r2SCAN+rVV10 run on H-terminated Si(111) with one H per top-layer Si atom, etch step (*Si)GeH(OH)2 + H2O(g) → *SiH + GeH(OH)3(g) (H2O breaking the last Ge-Si back bond), in-plane supercell area: 1.15 nm2 (remark: not checked against measurements) finished: adsorption energy before reaction (negative if bound) = -0.42 eV, E_rxn, isolated reactants to isolated products = 0.10 eV, reaction energy before product desorption, relative to the separated reactants = -0.12 eV, reaction energy of the product desorption step = 0.23 eV
r2SCAN+rVV10 run on silylated alpha-cristobalite SiO₂ (101) surface, 2.4 O-SiMe3 and 2.4 OH per square nanometer, etch step (*O)Si(CH3)3 + HF(g) → *OH + SiF(CH3)3(g) (HF breaking the last Si-O back bond), in-plane supercell area: 1.63 nm2 (remark: not checked against measurements) finished: adsorption energy before reaction (negative if bound) = -0.62 eV, E_rxn, isolated reactants to isolated products = -0.34 eV, reaction energy from the separated reactants to the separated products, at the best site found = -0.44 eV, reaction energy before product desorption, relative to the separated reactants = -0.93 eV, reaction energy of the product desorption step = 0.59 eV